Simulation summary

[r²SCAN] O vacancy with added 2 F near the interface of amorphous Al2O3 on β-Ga2O3(-201), distance from interface 1 into the amorphous Al₂O₃: 1.1 Å (remark: one site in one model; a lower structure may be missing; not checked against measurements): binding energy (positive if bound) relative to 2 separate atoms of interstitial F 5.2 Å into the amorphous Al2O3 (Fermi level at the VBM of β-Ga2O3) = 2.38 eV, binding energy (positive if bound) relative to 2 separate atoms of interstitial F 5.2 Å into the amorphous Al2O3 (Fermi level at mid-gap of β-Ga2O3) = 4.88 eV
[HSE] O vacancy with 2 added F atoms near the amorphous Al₂O₃/bixbyite In₂O₃(001) interface, distance from interface 1 into the amorphous Al₂O₃: 1.2 Å (remark: one site in one model; a lower structure may be missing; not checked against measurements): binding energy (positive if bound) relative to 2 separate atoms of interstitial F 5.2 Å into the amorphous Al2O3 (Fermi level at the VBM of bixbyite In2O3) = -0.97 eV, binding energy (positive if bound) relative to 2 separate atoms of interstitial F 5.2 Å into the amorphous Al2O3 (Fermi level at mid-gap of bixbyite In2O3) = 1.73 eV, binding energy (positive if bound) relative to 2 separate atoms of interstitial F 5.2 Å into the amorphous Al2O3 (Fermi level at the CBM of bixbyite In2O3) = 1.73 eV